B substituting for Si at the coincidence interface of tetragonal MoSi$_2$(110) with TiN(001), one solute atom per 1.06 nm², matched at 6:12 surface cells, rotated by 1.7°, TiN strained by 2.7% and -3.8%
functional: r²SCAN
remark: this method missed its lab check; an idealized interface, with no sites tried inside the TiN
Rice-Wang change in the work of separation per solute atom (negative if embrittling) (solute on the MoSi2 fracture surface): 0.53 eV
change in the work of separation per area (solute on the MoSi2 fracture surface): 0.08 J/m²

reaction SiH$_3$OC(CH$_3$)(CHC(CH$_3$)(O))* → SiH$_2$OC(CH$_3$)(CHC(CH$_3$)(O))* + H* on Ni/Si-terminated NiSi(010) (axes b < a < c)
functional: rev-vdW-DF2
remark: the barrier may be too low, as DFT didn't follow the whole path
Si-H distance in the transition state (breaking bond): 2.37 Å
magnitude of the transition state's imaginary frequency (rigid slab): 429 cm-1
net Bader charge on the adsorbate in the transition state: -2.17 e
zero-point correction to the forward barrier: -0.05 eV

monoclinic HfO2 in P21/c, Se on O's site, threefold O site, neutral, Se relaxed off the site, averaged over directions
functional: PBEsol (partly with r²SCAN force constants) + T-matrix and Boltzmann transport
remark: the same calculation in r2SCAN missed its lab check; the host's anharmonic force constants fit less well than usual
lattice thermal conductivity at 300 K (1e17 defects/cm³): 13.1 W/(m K)
lattice thermal conductivity at 300 K (1e18 defects/cm³): 13.1 W/(m K)
lattice thermal conductivity at 300 K (1e19 defects/cm³): 12.8 W/(m K)
lattice thermal conductivity at 300 K (1e20 defects/cm³): 10.5 W/(m K)
lattice thermal conductivity at 300 K (1e21 defects/cm³): 5.63 W/(m K)

solid Ga(C19H36N3)Cl2 (C19H36N3 has SMILES CC(C)N(C(=NC1CCCCC1)[N-]C1CCCCC1)C(C)C), molecular crystal, space group C2/c, 2 formula units per primitive cell, hypothetical packing copied from the Al analogue
functional: rev-vdW-DF2
mean Ga-Cl bond length: 2.189 Å
mean Ga-N bond length: 1.950 Å
shortest intermolecular C-H contact: 2.74 Å
shortest intermolecular Cl-H contact: 2.84 Å
shortest intermolecular H-H contact: 2.29 Å

HI adsorbed on Al-terminated Al$_3$Ti(110) precovered with 6.4 I per nm², 1.4 nm² cell
functional: rev-vdW-DF2
remark: the layer has a lower arrangement that the search missed
net Bader charge on the adsorbate: -0.04 e
work function change on adsorption: 0.12 eV
highest harmonic wavenumber of the adsorbate: 1971 cm-1

diamond cubic Si in Fd-3m, Cd on Si's site, net spin 2 μB at charge 0 and 1 μB at charge -1
functional: DD-r²SCAN
remark: the spin is unsure; the carrier changes its orbital on the way; from an extrapolated curve; such barriers missed their lab check, and real ones can be far lower
classical capture barrier from the configuration-coordinate curves (hole capture at charge -1): 0.52 eV

Sn on Ir's site in amorphous Ir45Ta55, mean over sites
functional: r²SCAN
remark: this method missed its lab check; a learned potential made the glass; only 2 sites gave a value; sites were chosen for an easy hop of the host's atom
activation energy of the vacancy hop relative to Ir's own (barrier difference less binding): -0.70 eV

wurtzite GaN in P63mc, As on N's site next to Mg on Ga's site, charge 0, spin 1/2, about C3v symmetry, nucleus: Ga with 4 N at 1.91 to 1.96 Å, 3.7 Å from the atom with the most spin, mean of 6 alike
functional: r²SCAN on HSE06 geometries
quadrupole coupling eQVzz/h of ⁶⁹Ga: -11.4 MHz
net spin on the atom (in its Voronoi cell): -0.001 electrons

NbC in No. 225, one F atom captured by the Nb monovacancy, F next to 5 Nb and 7 C, host C displaced off the lattice sites, including the vacancy's formation, F taken from HF with release of H2, removed Nb referred to the pure element
functional: r²SCAN
remark: not checked against measurements; the defect's cell may have distorted, which slightly raises its energy
solution energy (without zero-point energy): 5.08 eV
solution energy (with zero-point energy): 5.01 eV

a-In–Ga–Zn–O with cation ratio In:Ga:Zn = 3:1:1, O atom (neighbours In at 2.10 Å (which has 5 O), In at 2.12 Å (5 O), In at 2.16 Å (6 O)), defect-free, quenched sample 8, 1 eV broadening, energy scale calibrated to ZnO's measured peak
functional: r²SCAN with half a core hole
remark: not checked against measurements; a learned potential made the glass
peak cross-section of the O K-edge absorption (1st of 3 peaks): 0.90 Mb
peak cross-section of the O K-edge absorption (2nd of 3 peaks): 0.85 Mb
peak cross-section of the O K-edge absorption (3rd of 3 peaks): 0.96 Mb

CuCl(110), reaction Cu(NMe2)* → Cu vacancy + Cu(NMe2)(g) at a top Cu atom (originally bonded to 3 Cl), 1.60 nm² cell
functional: RPBE//r²SCAN+rVV10
remark: not checked against measurements; the whole slab distorted, so it may not be the real surface
desorption energy of the etch product: 1.77 eV

clean Ru(0001), C atom (in C14H18Ru; bonded to H and 2 C, and to Ru of the surface; C-C 1.44 Å, C-surface Ru 2.26 Å; one of 2 alike) of reacted Ru(EtCp)2 (rearranged), coverage 0.99 per nm²
functional: r²SCAN+rVV10
remark: other products may be lower
bond length C-H: 1.08 Å
height above the adsorbate-free surface's top heavy atom: 2.3 Å

zinc-blende GaAs, Ir incorporated on the Ga sublattice, in its lowest form at each charge
functional: DD-r²SCAN
remark: the spin is unsure
transition level above valence band (0/-1): 0.83 eV
pressure coefficient of the transition level's height above the valence band (0/-1): 8 meV/GPa
pressure coefficient of the transition level's depth below the conduction band (0/-1): 105 meV/GPa

the gas-phase oxidative addition Mo(C6H6)(CO)2 + CH4 → MoH(C6H6)(CH3)(CO)2
functional: PBE0-D3(BJ)//ωB97X-D3(BJ)
remark: the same calculation in ωB97M-V missed its lab check on transition metals' reaction enthalpies; the path may end in a higher isomer of the product
reaction enthalpy at 298 K: -7.8 kJ/mol

[Co(C$_2$H$_6$NO)(H$_2$O)$_4$]²⁺(aq), octahedral, singlet, ligand bound by 1 alcohol O and 1 amine N; ligand, in any protonation state: ethanolamine
functional: B3LYP-D4/C-PCM with 12 explicit outer waters
mean bond length from Co to the ligand's alcohol O: 1.881 Å
mean bond length from Co to the ligand's amine N: 1.927 Å
mean bond length from Co to water: 1.944 Å
number of hydrogen bonds donated to the outer waters: 8
number of hydrogen bonds accepted from the outer waters: 3

amorphous Ga-Zn oxide (Ga:Zn = 2:1), O atom (bonded to 2 Ga and 1 Zn; 2.65 Å from the defect) at interstitial H (charge -1; as a hydroxyl; nearest metals Zn at 2.2 Å, Zn at 2.5 Å, Ga at 2.5 Å, Ga at 2.7 Å and Ga at 2.7 Å)
functional: LAK on r²SCAN geometries
remark: such values missed their lab check; a learned potential made the glass; the structure isn't a minimum in HSE06; metals trap two of the electrons; includes a lasting rearrangement of the glass
quadrupole coupling C_Q of ¹⁷O: 4.12 MHz

amorphous In-Ga oxide (In:Ga = 1:2), O atom (bonded to 1 In and 3 Ga; 3.22 Å from the defect) at interstitial H (charge -1; as H on metal; nearest metals Ga at 1.6 Å, Ga at 2.0 Å, Ga at 2.9 Å, Ga at 3.0 Å and In at 3.1 Å)
functional: r²SCAN
remark: not checked against measurements; a learned potential made the glass; usually not the lowest form at this charge; without the cell's charged background, about 0.2 eV higher per unit of positive charge; with the core hole its sign may differ
initial-state O 1s binding-energy shift (relative to its element's mean in the defect-free film): -0.08 eV
initial-state O 1s binding-energy shift (relative to the same atom without the defect): -0.21 eV

Si dangling bond back-bonded to two Si and one O near the Al$_2$O$_3$/Si(001) interface, 0.6 Å into the Si from interface 2, the lower (001) face of Si against Al2O3, total charge 0, reaction: Si• + NH3 → Si-NH2 + H
functional: HSE06
remark: one path at one site in one model; the bonds that change differ from those named; the released atom ends up bonded, not free; not checked against measurements
energy of the transition state relative to the neutral dangling bond alone and NH3 in the gas: 0.88 eV
energy of the final state relative to the neutral dangling bond alone and NH3 in the gas: -0.15 eV

reaction Ni(CH2CHCH2)(Cp)* → Ni(cyclo[CCHCHCHCH])(CH2CHCH2)* + H* on Ni-terminated δ-Ni2Si(100) (axes b < a < c) precovered with 2.9 N(CH3)2 per nm², 1.05 nm² cell
functional: harmonic transition-state theory on r²SCAN+rVV10//rev-vdW-DF2
remark: the same calculation in rev-vdW-DF2 missed its lab check on clean surfaces' barriers; the layer rearranges into a higher form than its reference, and a lower one may exist; an adsorbate's ring lies on the surface, and has nearly left its metal; may be too fast, as any rise to the separated fragments isn't counted
log10 of the forward rate constant in s⁻¹ (200 °C): 6.5
log10 of the forward rate constant in s⁻¹ (300 °C): 7.9
log10 of the forward rate constant in s⁻¹ (400 °C): 8.9

one additional B atom incorporated in an amorphous Ti$_{37}$Al$_{27}$C$_{36}$ matrix, mean over cells, without zero-point energy
functional: PBEsol on rescaled r²SCAN geometries
remark: not checked against measurements; for H in metallic glasses such barriers are mostly above the measured ones; a learned potential made the glass
activation energy of permeation (per atom, from α-rhombohedral B): 1.50 eV

α-Al$_2$O$_3$(1$\bar{1}$02), hydroxylated with 4.1 singly coordinated (terminal) OH and 4.1 bridging OH per nm², ordered monolayer of the aminosilane C8H21NSi (O-H* + R-SiMe2(NMe2) → O-SiMe2R* + HNMe2, R = butyl), 2.74 molecules per nm², 2 per cell
functional: rev-vdW-DF2
remark: not checked against measurements
reaction energy per molecule (from the uncoated surface and the gas, negative if favourable): -1.07 eV
reaction energy per area (from the uncoated surface and the gas, negative if favourable): -2.9 eV/nm²

RhAl in No. 221, vacancy-mediated migration of Mo, on Rh's site, paired with a vacancy of Rh, rich limits set by the pure elements or spontaneous vacancies, ignoring other compounds
functional: optB86b-vdW on r²SCAN geometries
remark: the same calculation in r2SCAN missed its lab check; diffusion in real samples may be far faster
activation energy of diffusion with equilibrium vacancies (Rh-rich): 5.13 eV
activation energy of diffusion with equilibrium vacancies (Al-rich): 3.40 eV

amorphous indium-zinc oxide (1:2 In:Zn), Zn atom (bonded to 5 O; 3.90 Å from the defect) at an O vacancy holding one H (charge -1; as H on metal; the missing O was bonded to 4 Zn; nearest metals Zn at 1.7 Å, Zn at 1.7 Å, Zn at 1.9 Å, Zn at 2.3 Å and Zn at 3.2 Å)
functional: r²SCAN
remark: not checked against measurements; a learned potential made the glass; it may ionize in a larger cell; metals trap two of the electrons, and in HSE06 such forms are almost never as stable as charge +1; without the cell's charged background, about 0.2 eV higher per unit of positive charge; with the core hole its sign may differ
initial-state Zn 1s binding-energy shift (relative to its element's mean in the defect-free film): -0.36 eV
initial-state Zn 1s binding-energy shift (relative to the same atom without the defect): -0.19 eV

TiSi2 in Fddd, I migration by the interstitial mechanism, at rest I takes a site of Si and pushes that atom out, with a the shortest axis and c the longest, in the fastest direction, along [001], under 1 bar of I2, as if the solution stayed dilute and no compound formed
functional: PBEsol + harmonic transition-state theory on rescaled r²SCAN geometries and vibrations
remark: not checked against measurements; the small cell strains the interstitial, raising its energy; the small cell strains the saddle, raising its energy; one saddle of the network is mostly a move of host atoms, with an assumed prefactor; one hop wasn't confirmed by a DFT saddle, so a barrier may be higher
log10 of the permeability in atoms/(m s) (100 °C): -83.1
log10 of the permeability in atoms/(m s) (400 °C): -38.3
log10 of the permeability in atoms/(m s) (800 °C): -17.5